Calculated properties

Q: What does r2SCAN+rVV10 give for a free-standing (100) film of 6 cation layers cut from polar orthorhombic (Pca21) Hf0.5Zr0.5O2 (polar axis c, Hf and Zr in alternate planes, 1×2 cell, bare, doped with 1 Sr for Hf and 1 O vacancy per 51 Å² cell, dopants in the middle layers) (remark: not checked against measurements)?
A: The mean effective coordination number of Sr is 6.1, the mean bond length of Sr is 2.404 Å, the mean Bader charge of Sr is 1.58 e, the shortest distance from Sr to O vacancy is 1.86 Å and the mean change in the bond vectors far from the dopants is 0.12 Å.

Task: estimate the DFT-r2SCAN result for W_Ta in trigonal Ta2N (P-31m) (rich conditions defined by equilibrium with the elemental solids or by vacancy formation energies falling to zero, other intermetallic or compound phases disregarded) (remark: not checked against measurements).
Answer: solution energy (Ta-rich, W from bulk W) 1.42 eV and solution energy (N-rich, W from bulk W) -0.12 eV

Task: estimate the ωB97M-V/SMD//B3LYP-D4 result for the aqueous cleavage of the Si-Si bond of SiH(SiH3)2-SiH3 (a cluster model of silicon) by HCl (3 further explicit waters, etchant at 1 mol/L, its parts already together, direct path with no adduct) (remark: this method missed its lab check).
Answer: gas-phase electronic part of the Gibbs energy barrier at 25 °C 92.3 kJ/mol, continuum solvation part of the Gibbs energy barrier at 25 °C 11.0 kJ/mol, zero-point part of the Gibbs energy barrier at 25 °C -8.8 kJ/mol, thermal enthalpy part of the Gibbs energy barrier at 25 °C 6.8 kJ/mol and entropic (-TΔS) part of the Gibbs energy barrier at 25 °C 37.4 kJ/mol

Task: estimate the DFT (LDA) result for In/Ta-codoped HfO2 in the antipolar Pbca phase, 3.12 cation% In and 3.12 cation% Ta (zero pressure, one Hf30InTaO64 SQS) (remark: not checked against measurements).
Answer: shortest edge of the pseudocubic cell 4.948 Å, middle edge of the pseudocubic cell 5.002 Å and longest edge of the pseudocubic cell 5.176 Å